{"formula": "Sc_Al–O_N pair at the 180° (21-30) domain wall in wurtzite AlN", "case": "IDB* inversion domain boundary, kinks every 2½ unit cells, wall step by motion of these kinks, defect charge +1, positions (0.333, 0.667, 0) and (-0.333, 0.333, 0) in units of the nonpolar parent's lattice vectors, 1 defect per 123 Å² of wall", "xc": "HSE06 on r²SCAN+rVV10 geometries", "remark": "not checked against measurements; uncorrected for its images' field, which can attract the wall", "overall DW propagation barrier across the defect site (easier direction) [eV]": 1.708, "largest overall uphill energy for the domain wall to get past the defect, harder of the two directions [eV]": 1.766}
{"formula": "alpha-GeTe", "sg": "R3m", "case": "Au substituting for Ge (AuGe), chemical potentials referenced to the elemental phases", "xc": "rev-vdW-DF2 with HSE06 band edges", "remark": "not checked against measurements", "E_form (EF at midgap) [eV]": 0.31, "preferred defect charge q with the electron chemical potential at mid-gap [e]": -1}
{"formula": "C-type Y2O3", "case": "Ge interstitial (Ge_i), in the most stable geometry along its diffusion pathway", "xc": "DFT-HSE06", "remark": "a rival form or path lies close; not checked against measurements", "relaxation volume ΔV_rel of the 0 charge state [Å3]": 18.3}
{"formula": "anatase TiO2 supercell of 8 formula units with 1 Er substituting for Ti and 1 F for O", "case": "lowest arrangement found, stress-free, space group Cmm2", "xc": "HSE06 on r²SCAN+rVV10 geometries", "remark": "not checked against measurements; 4f levels left out", "computed bandgap energy [eV]": 3.66}
{"formula": "clean Ru(0001)", "case": "reaction Ru(tmm)(CO)3 → Ru(tmm)(CO)2* + CO* (Ru(tmm)(CO)3 = tricarbonyl(trimethylenemethane)ruthenium) at a full inhibitor layer of trimethylamine (bound by NMe3 → C3H8N* + ½ H2; 3.2 per nm²), 1.57 nm² periodic slab model", "xc": "optB88-vdW//r²SCAN+rVV10", "remark": "not checked against measurements; other bonds change too; the inhibitors move aside, over an unknown barrier; the top may be a constrained point on the way into the layer", "transition-state energy relative to the separated reactants [eV]": 0.74, "change in transition-state energy on inhibition, inhibited minus uninhibited, most favourable site on each surface [eV]": 3.89}
{"formula": "the gas-phase dissociative ionization e⁻ + Hf(OEt)2 → Hf(OEt)⁺ + OEt + 2 e⁻", "xc": "B2GP-PLYP-D3(BJ)//ωB97X-D3(BJ)", "remark": "not checked against measurements; a structure keeps a stray imaginary mode", "thermochemical onset at 0 K [eV]": 11.22}
{"formula": "aqueous reaction H7F2N3Si3 (SMILES F[Si]1(F)N[SiH2]N[SiH2]N1) + H2O → SiF2(OH)(NHSiH2NHSiH2NH2)", "case": "in pure water, 1 M undissociated molecules, continuum solvation only", "xc": "PBE0-D3(BJ)/SMD//B3LYP-D4", "remark": "checked against only a few measurements", "free energy of reaction ΔGr (T = 25 °C) [kJ mol⁻¹]": -31.9}
{"formula": "gaseous Co(EtCp)H", "case": "name: (ethylcyclopentadienyl)hydridocobalt", "xc": "ωB97M-V//ωB97X-D3(BJ)", "contribution of cobalt 3d atomic orbitals to the molecular orbital holding the excess electron in the relaxed anion [%]": 92, "contribution of carbon 2p atomic orbitals to the molecular orbital holding the excess electron in the relaxed anion [%]": 6, "rms radius of the anion orbital holding the extra electron after geometry relaxation [Å]": 1.0}
{"formula": "non-crystalline In-Ga oxide of metal composition In:Ga = 3:1", "case": "O atom (bonded to 4 In; 3.64 Å from the defect) at an O vacancy holding one H (charge -1; as H on metal; the missing O was bonded to 4 In; nearest metals Ga at 1.6 Å, In at 2.2 Å, In at 2.3 Å, In at 2.6 Å and In at 3.7 Å)", "xc": "LAK on r²SCAN geometries", "remark": "such values missed their lab check; a learned potential made the glass; it may ionize in a larger cell; metals trap two of the electrons, and in HSE06 such forms are almost never as stable as charge +1", "¹⁷O quadrupolar coupling constant C_Q [MHz]": 2.65}
{"formula": "In-Ga-Zn oxide (amorphous, 3:1:2 metal atomic ratio)", "case": "In atom (neighbours O at 2.14, 2.16, 2.18, 2.19, 2.27 and 2.28 Å; nearest metal Zn at 3.24 Å; 4.91 Å from the defect) at an O vacancy (charge +1; the missing O was bonded to 3 In; nearest metals In at 2.1 Å, In at 2.3 Å, In at 3.0 Å, Zn at 3.4 Å and Zn at 3.4 Å)", "xc": "LAK on r²SCAN geometries", "remark": "a learned potential made the glass; it may ionize in a larger cell; this form is never the stable one in HSE06", "s-orbital spin population in the atom's PAW sphere [electrons]": 0.003, "p-projected spin density integrated over the atomic PAW sphere [electrons]": 0.001, "on-site d spin population (PAW sphere) [electrons]": 0.001}
{"formula": "AlMe2(OiPr) adsorbed on bare Si(100), with buckled dimers (p(2×2))", "case": "molecular adsorbate, areal density 0.85 nm⁻²", "xc": "rev-vdW-DF2//r²SCAN+rVV10", "remark": "the same calculation in r2SCAN+rVV10 missed its lab check; counts from the monomer, though the vapour can be largely dimers; at best metastable, as a reacted form is lower in r2SCAN+rVV10", "adsorption energy, defined as E(adsorbate/surface) − E(surface) − E(free adsorbate) [eV]": -2.54}
{"formula": "amorphous SiO2 with 4.1×10¹⁴ OH/cm²", "case": "methoxytrimethylsilane adsorbed, 1.45 nm² periodic slab model", "xc": "r²SCAN+rVV10", "remark": "not checked against measurements; one patch of a glass that a learned potential made; the slab has a lower form", "adsorption energy of the intact molecule, negative when bound [eV]": -1.04}